Computed values

digallium triselenide (Ga2Se3) (C2/m), freestanding sheet, 2L; rVV10; cleavage energy: 0.32 J m⁻²
titanium(IV) sulfide (TiS2) (C2/m), freestanding sheet, 4L; rVV10; cleavage energy: 0.46 J m⁻²
gold difluoride (AuF2) (Cmce), freestanding sheet, 1 monolayer; rVV10; cleavage energy: 0.56 J m⁻²
Hf5S8Se2 (C2/m), freestanding sheet, 2L; rVV10; cleavage energy: 0.41 J m⁻²
Nb2CSe2 (R-3m), freestanding sheet, 2L; rev-vdW-DF2; cleavage energy: 0.45 J m⁻²
Nb3Se2 (I4/mmm), freestanding sheet, 1 monolayer; r²SCAN+D3(BJ); cleavage energy: 0.63 J m⁻²
TeSe2 (R-3m), freestanding sheet, 5L; r²SCAN+D3(BJ); cleavage energy: 0.34 J m⁻²
CuTeSeCl (P21/c), freestanding sheet, 3L; HSE06+D3; cleavage energy: 0.30 J m⁻²
Hf3TiS3Se5 (Pm), freestanding sheet, 2L; rVV10; cleavage energy: 0.42 J m⁻²
SnPt2S2Se4 (C2/m), freestanding sheet, 2L; r²SCAN+D3(BJ); cleavage energy: 0.40 J m⁻²
Hf3Zr2S2Se8 (Cm), freestanding sheet, 2L; MACE-MPA-0+D3(BJ) (machine-learned potential); cleavage energy: 0.46 J m⁻²
HfZr3Se8 (R-3m), sheet, 3 layers; SevenNet-l3i5+D3(BJ) (machine-learned potential); cleavage energy: 0.43 J m⁻²
AA-stacked graphite (carbon), freestanding sheet, 1 monolayer; r²SCAN+rVV10; cleavage energy: 0.29 J m⁻²
magnesium telluride (MgTe) (R-3m), freestanding sheet, 2L; PET-MAD-S 1.6+D3(BJ) (machine-learned potential); cleavage energy: 0.20 J m⁻²
chromium silicon telluride (CrSiTe3) (R-3), freestanding sheet, 2L; r²SCAN+D3(BJ); cleavage energy: 0.34 J m⁻²
Pd3V2S8 (P-3m1), freestanding sheet, 1 monolayer; HSE06+D3; cleavage energy: 0.28 J m⁻²
MoReS3Se (Cm), freestanding sheet, 2L; rVV10; cleavage energy: 0.51 J m⁻²
BiSeBr (P63mc), sheet, 1 layer; r²SCAN+D3(BJ); cleavage energy: 0.24 J m⁻²
BiTe2 (C2/m), freestanding sheet, 3L; r²SCAN+rVV10; cleavage energy: 0.43 J m⁻²
CaTlSCl (R3m), sheet, 2 layers; r²SCAN+rVV10; cleavage energy: 0.48 J m⁻²
1T-palladium diselenide, freestanding sheet, 2L; r²SCAN+D3(BJ); cleavage energy: 0.66 J m⁻²
molybdenum ditelluride (MoTe2) (P-6m2), freestanding sheet, 4L; rVV10; cleavage energy: 0.33 J m⁻²
NpO2F2 (R-3m), sheet, 2 layers; r²SCAN+D3(BJ); cleavage energy: 1.13 J m⁻²
Nb2Sn3S10 (C2/m), freestanding sheet, 1 monolayer; PET-MAD-S 1.6+D3(BJ) (machine-learned potential); cleavage energy: 0.35 J m⁻²